First-principles data

Ca5SrGe2O2 (I4/mmm); MACE-MPA-0 (machine-learned potential) (remark: doubtful: the cell and its end members may not have kept one structure); formation energy referenced to the Pm-3m phases of Ca3GeO and Sr3GeO: 7.704 meV per atom